DFT results

LDA predicts that a neutral vacancy on the Ti sublattice (next to 1 C and 2 N) in orthorhombic Ti4CN (Cmmm, orthorhombic) (24 atoms/cell) has an electronic DOS in a window of about ±0.4 eV centered on the Fermi energy of 0.706 states/eV per atom.

r²SCAN+SOC predicts that Cu substituting for Ir (next to 3 Ga and 6 Th) in ThIrGa (P31m) (1 in 9) has an electronic DOS in a window of about ±0.4 eV centered on the Fermi energy of 0.571 states/eV per atom.

SCAN predicts that tetragonal CsOs2O6 (I41/amd, tetragonal) (remark: doubtful: the average over energy may be far from the value at the Fermi level itself, and can even change the other way) has an electronic DOS in a window of about ±0.4 eV centered on the Fermi energy of 0.588 states/eV per atom.

r²SCAN predicts that a neutral vacancy on the Sn sublattice in cubic Nb3Sn (32 atoms/cell) (remark: doubtful: the average over energy may be far from the value at the Fermi level itself, and can even change the other way) has an electronic DOS in a window of about ±0.4 eV centered on the Fermi energy of 1.138 states/eV per atom.

LDA predicts that a Sb atom occupying a Ge lattice site in tetragonal Si3CGe2 (I-4m2, tetragonal) (dopant: Sb, 10%) has an electronic DOS in a window of about ±0.4 eV centered on the Fermi energy of 0.167 states/eV per atom.

PBE predicts that a Bi atom occupying a Ta lattice site in hexagonal TaWS2Se2 (P-6m2, hexagonal) (dopant: Bi, 25%) (remark: doubtful: the average over energy may be far from the value at the Fermi level itself, and can even change the other way) has an electronic DOS in a window of about ±0.4 eV centered on the Fermi energy of 0.302 states/eV per atom.

revTPSS predicts that a Zr atom occupying a Hf lattice site in Cu3Au-type HfRh3 (substituted fraction x = 1/8) has an electronic DOS in a window of about ±0.4 eV centered on the Fermi energy of 0.834 states/eV per atom.

vdW-DF2 gives hexagonal WTiS2Te2 (P-6m2, hexagonal) an electronic DOS in a window of about ±0.4 eV centered on the Fermi energy of 0.540 states/eV per atom, a spin polarization ratio near the Fermi energy of 7.50 % and a maximum site-projected spin moment of 0.297 μB.

revTPSS predicts that trigonal PtCu2Al6 (P-3m1, trigonal) has an electronic DOS in a window of about ±0.4 eV centered on the Fermi energy of 0.299 states/eV per atom.

PBEsol gives beta-Nb2N (P-31m) an electronic DOS in a window of about ±0.4 eV centered on the Fermi energy of 0.430 states/eV per atom.

rev-vdW-DF2 gives the neutral H interstitial in rhombohedral TiWMoC2 (R3m, rhombohedral) (35 atoms/cell) an electronic DOS in a window of about ±0.4 eV centered on the Fermi energy of 0.565 states/eV per atom.

RPBE gives In substituting for Cd in SrCd (Pm-3m) (25% In) an electronic DOS in a window of about ±0.4 eV centered on the Fermi energy of 0.636 states/eV per atom.

rev-vdW-DF2 predicts that rhombohedral Al4HfZrC5 (R3m, rhombohedral) has an electronic DOS in a window of about ±0.4 eV centered on the Fermi energy of 0.160 states/eV per atom.

PBE gives a neutral Mg vacancy in MgAl2 (Fd-3m) (48-atom cell) an electronic DOS in a window of about ±0.4 eV centered on the Fermi energy of 0.421 states/eV per atom.

r²SCAN gives Al substituting for Ni in NiCuSb2 (P-3m1) (16.7% Al) an electronic DOS in a window of about ±0.4 eV centered on the Fermi energy of 0.394 states/eV per atom.

WC gives a neutral Ni vacancy (site 2 of 3) in Pt5Ni3Ge2Si6 (Pm) (32-atom cell) an electronic DOS in a window of about ±0.4 eV centered on the Fermi energy of 0.306 states/eV per atom.

GFN1-xTB (tight binding) predicts that rhombohedral ordered Ge0.875Si0.125 (R3, rhombohedral) has an electronic DOS in a window of about ±0.4 eV centered on the Fermi energy of 0.197 states/eV per atom.

RPBE gives monoclinic ordered Sn0.5Ge0.5C (P21/m, monoclinic) an electronic DOS in a window of about ±0.4 eV centered on the Fermi energy of 0.063 states/eV per atom.

MS2 predicts that trigonal C5Si7 (P3m1, trigonal) has an electronic DOS in a window of about ±0.4 eV centered on the Fermi energy of 0.164 states/eV per atom.

LDA predicts that Hf at a substitutional site in bcc Mo (substituted fraction x = 1/32) has an electronic DOS in a window of about ±0.4 eV centered on the Fermi energy of 0.580 states/eV per atom.

PBEsol gives a neutral vacancy on the Si sublattice (site 1 of 4) in monoclinic ordered W0.75Mo0.25Si2 (P2/m, monoclinic) (24 atoms/cell) an electronic DOS in a window of about ±0.4 eV centered on the Fermi energy of 0.363 states/eV per atom.

LDA gives tetragonal CaIn2Si2 (P4mm, tetragonal) an electronic DOS in a window of about ±0.4 eV centered on the Fermi energy of 0.199 states/eV per atom.

PBE+D3(BJ) predicts that monoclinic Au3Ag (C2/m, monoclinic) has an electronic DOS in a window of about ±0.4 eV centered on the Fermi energy of 0.273 states/eV per atom.

optB88-vdW predicts that hexagonal WVSe2Te2 (P-6m2, hexagonal) has an electronic DOS in a window of about ±0.4 eV centered on the Fermi energy of 0.316 states/eV per atom, a spin polarization ratio near the Fermi energy of -26.14 % and a maximum site-projected spin moment of 0.936 μB.

PBE predicts that hexagonal ScRuP (P-62m, hexagonal) has an electronic DOS in a window of about ±0.4 eV centered on the Fermi energy of 0.379 states/eV per atom.

vdW-DF-cx gives orthorhombic Hf3Zr2Sn (Pmm2, orthorhombic) an electronic DOS in a window of about ±0.4 eV centered on the Fermi energy of 0.931 states/eV per atom.

PBEsol predicts that orthorhombic ordered InScSe1.5Te1.5 (Imm2, orthorhombic) has an electronic DOS in a window of about ±0.4 eV centered on the Fermi energy of 0.326 states/eV per atom.

LDA gives an In atom occupying an Al lattice site in Ti2AlN MAX phase (substituted fraction x = 1/8) an electronic DOS in a window of about ±0.4 eV centered on the Fermi energy of 0.455 states/eV per atom.

PBEsol gives a N atom occupying a C lattice site in Zr2CS MAX phase (dopant: N, 12.5%) an electronic DOS in a window of about ±0.4 eV centered on the Fermi energy of 0.266 states/eV per atom.

r²SCAN predicts that a neutral vacancy on the Sr sublattice in hexagonal SrPtAs (P63/mmc, hexagonal) (24 atoms/cell) has an electronic DOS in a window of about ±0.4 eV centered on the Fermi energy of 0.612 states/eV per atom.

PBEsol predicts that a neutral vacancy on the W sublattice (3-fold site) in trigonal Ti3W3Al2C4 (P-3m1, trigonal) (48 atoms/cell) has an electronic DOS in a window of about ±0.4 eV centered on the Fermi energy of 0.346 states/eV per atom.

PBEsol predicts that a neutral vacancy on the Cu sublattice in rhombohedral CuGaS2 (R-3m, rhombohedral) (28 atoms/cell) has an electronic DOS in a window of about ±0.4 eV centered on the Fermi energy of 0.407 states/eV per atom.